DFT results

formula  symmetry  case  method  remark  result
silicon (100)-(2×1) with a single chlorine on each dimer atom  -  etch step (*Si)2(*SiCl)Si• + HBr(g) → (*Si)2(*SiCl)SiBr + H(g) (the dangling bond taking Br from HBr), A = 1.18 nm² per surface cell  transition-state theory on HSE06-D3(BJ)//r2SCAN+rVV10 with a ωB97M-V cluster correction  r2SCAN+rVV10 missed its lab check on barriers; semilocal DFT tends to lower or remove radicals' barriers  lg(r/s⁻¹) per free surface site at 25 °C, starting from the gas at a pressure of 1 Torr -3.6; lg(r/s⁻¹) per free surface site at 250 °C, starting from the gas at a pressure of 1 Torr -0.3; lg(r/s⁻¹) per free surface site at 600 °C, starting from the gas at a pressure of 1 Torr 1.6; lg(k/s⁻¹) at 25 °C, reactant already adsorbed 1.5; lg(k/s⁻¹) at 250 °C, reactant already adsorbed 6.5; lg(k/s⁻¹) at 600 °C, reactant already adsorbed 9.2
SiH2I2 adsorbed on Si-terminated HfSi(210) (axes b < c < a)  -  -  RPBE//rev-vdW-DF2  the same calculation in rev-vdW-DF2 missed its lab check; some starts fell apart, so it may be short-lived  chemisorption or physisorption energy (negative if bound) -0.93 eV; ΔEf (vs. HI(g), SiH4(g), H2(g)) -2.15 eV
breaking of the germanium–germanium bond in GeH2(GeH3)-GeH3 (a molecular model of germanium) by the HF2⁻ anion with the NH4⁺ cation in water  -  reactants plus 3 explicit H2O, preformed etchant complex conc. 1 M, direct non-adduct route  PBE0-D3(BJ)/SMD//B3LYP-D4  this method missed its lab check; the change with temperature is unreliable; ωB97M-V's barriers for Ge and SiGe are far above those from measured etch rates  log10 of the reaction rate per bond in 1/s from the Eyring equation at 80 °C with the preassociated etchant complex at 1 M -11.9
β-Ga2O3  C2/m  Li at the Ga position (Li_Ga), 6-fold O-coordinated Ga site, mean distance 2.00 Å, total magnetic moment 1 μB for q = -1 and 0 μB for q = -2, metastable configuration for q = -1  HISS + one-dimensional multiphonon theory with HSE06 coupling  the host also self-traps holes; from an extrapolated curve; other routes probably dominate; near or past the s-wave limit, so it only shows fast capture; such values missed their lab check badly, and real capture can be far faster  direct non-radiative multiphonon capture cross-section for holes at 300 K, defect initially in charge state -2 1.6e-14 cm²
amorphous InGaZnO4 with 6.9 OH per nm²  -  etch step *Ga + *OH + HBr(g) → *Ga-Br + H2O(g) (HBr turning OH into H2O, with its Br going to Ga), 1.16 nm² cell  ωB97M-V//r2SCAN+rVV10  not checked against measurements; no saddle was found; one patch of a glass that a learned potential made; the barrier from the intact adsorbed state is unknown; the surface is metastable, as it has a lower form  Ea,overall (largest rise from any state to a later one, incl. desorption) 0.65 eV
amorphous In-Ga-Zn oxide (In:Ga:Zn = 2:3:1)  -  In atom (neighbours O at 2.10, 2.11, 2.14, 2.16, 2.31 and 2.37 Å; nearest metal In at 2.99 Å; 4.02 Å from the defect) at an O vacancy holding one H (charge 0; as H on metal; the missing O was bonded to 2 In, 1 Ga and 1 Zn; nearest metals In at 1.9 Å, In at 2.0 Å, In at 2.6 Å, In at 2.8 Å and Ga at 3.4 Å)  DFT (r2SCAN)  a learned potential made the glass; this form is never the stable one in HSE06  spin-up minus spin-down s-electron count in the atomic PAW sphere 0.002 electrons; atomic p spin population (PAW sphere) 0.000 electrons; d contribution to the atomic spin moment inside the PAW sphere 0.000 electrons
gas-phase dissociation ZnMe(SiCl3)⁻ → Zn(SiCl3) + CH3⁻  -  -  ωB97M-V//ωB97X-D3(BJ)  not checked against measurements  energy change on dissociation at 0 K 3.68 eV
Cl_i defect in amorphous In-Ga oxide, cation ratio In:Ga = 3:1  -  at a site where it rests at charge -1 as a chloride ion, with Cl bonded to In at 2.54 Å, In at 2.60 Å, Ga at 2.61 Å, In at 2.91 Å, In at 2.96 Å, Fermi level at the conduction band minimum, against ½Cl2  HSE06 (relaxed in HSE06)  a learned potential made the glass; not checked against measurements; one site in one model  ΔEf (charge -1) 0.05 eV
Ti5Si3(0001) slab with Si/Ti termination and a CH3CH(CH3)O adsorbate layer  -  lateral cell area: 1.44 nm²  RPBE//rev-vdW-DF2  not checked against measurements; its magnetic state may differ from rev-vdW-DF2's; the program warned about an electronic state  mean formation energy per adsorbate at 0.7 per nm², referenced to CH4(g), H2O(g) and H2(g) 0.94 eV; mean formation energy per adsorbate at 1.4 per nm², referenced to CH4(g), H2O(g) and H2(g) 0.97 eV; mean formation energy per adsorbate at 2.8 per nm², referenced to CH4(g), H2O(g) and H2(g) 1.26 eV; mean formation energy per adsorbate at 3.5 per nm², referenced to CH4(g), H2O(g) and H2(g) 1.46 eV; mean formation energy per adsorbate at 4.2 per nm², referenced to CH4(g), H2O(g) and H2(g) 1.66 eV; mean formation energy per adsorbate at 4.9 per nm², referenced to CH4(g), H2O(g) and H2(g) 1.92 eV
amorphous In-Ga-Zn-O (In:Ga:Zn = 2:1:2)  -  interstitial H (charge 0; as H on metal; nearest metals Zn at 1.7 Å, Zn at 2.0 Å, In at 3.1 Å, Ga at 3.1 Å and Zn at 3.3 Å)  LAK on r2SCAN geometries  not checked against measurements; a learned potential made the glass; the structure isn't a minimum in HSE06; this form is never the stable one in HSE06  overall ESR hyperfine broadening from In, Ga and H nuclei (standard deviation σ) 15.0 mT; rms width of the whole ESR spectrum from In, Ga and H hyperfine coupling with the dominant nucleus omitted 7.7 mT; normalized participation ratio of the spin density (~160-atom cell) 0.042
amorphous In-Ga-Zn-O (In:Ga:Zn = 2:2:1)  -  In atom (bonded to 6 O at 2.09 to 2.38 Å), defect-free quenched configuration #4  r2SCAN with semicore states  such values missed their lab check, which had only other elements; a learned potential made the glass  ¹¹⁵In quadrupole coupling C_Q (eQV_zz/h) -202 MHz
free pair of neutral chlorine and hafnium atoms  -  lowest electronic state found, relative to the separated-atom limit  scalar-relativistic Hartree-Fock  not checked against measurements  two-body interaction energy at 0.7 Å separation 538.1 eV; two-body interaction energy at 0.8 Å separation 333.9 eV; two-body interaction energy at 0.9 Å separation 210.9 eV
bcc Mo symmetric tilt Σ9 (221)/[1-10] GB with Si solute  -  one solute per 0.89 nm² of boundary area  DFT (r2SCAN)  this method missed its lab check  minimum segregation energy over all sites, relative to a substitutional site in bulk Mo (negative if bound) -1.44 eV
polar orthorhombic (Pca21) HfO2 with Al on 12.5% of the cation sites and F on 6.25% of the anion sites  -  stress-free, one quasi-random Hf28Al4O60F4 cell, single domain, axis 1 the long one and 3 along the polarization as counted from fluorite  hybrid DFT (HSE06)  not checked against measurements; a more distorted form of the stress-free polar phase is lower  piezoelectric stress coefficient e33 -2.24 C/m²; piezoelectric stress coefficient e31 -3.95 C/m²; piezoelectric stress coefficient e32 -1.92 C/m²; piezoelectric stress coefficient e15 -0.84 C/m²; piezoelectric stress coefficient e24 0.26 C/m²
clean TiN(100) surface  -  reaction Ru(EtCp)2 → C14H17Ru* + H* (by C-H scission, on the surface's metal atoms; Ru(EtCp)2 = bis(ethylcyclopentadienyl)ruthenium) at a full inhibitor layer of dichlorodimethylsilane (bound by SiMe2Cl2 → SiC2H6Cl* + Cl*; 1.7 per nm²), less one molecule per cell,, in-plane cell area 1.78 nm², pressure of the gas 10 Pa  transition-state theory on optB88-vdW//r2SCAN+rVV10  not checked against measurements; from a constrained structure, not a true saddle; its electronic state is in doubt; other bonds change too; with estimated vibrations  Arrhenius activation energy Ea with the adsorbed state as initial state, T = 250 °C 1.01 eV; log10[k(250 °C)/s⁻¹] for the adsorbed precursor state reacting 3.8; log10 of the reaction probability per impingement at T = 250 °C -1.2
gas-phase reaction NiCl2(NH3) → NiCl2 + NH3  -  -  a collision-limit estimate on r2SCAN-D4//PBE0-D3(BJ)  not checked against measurements  log10 of the upper limit to the high-pressure-limit rate constant (s⁻¹) at 200 °C 3.5; log10 of the upper limit to the high-pressure-limit rate constant (s⁻¹) at 300 °C 5.7; log10 of the upper limit to the high-pressure-limit rate constant (s⁻¹) at 400 °C 7.3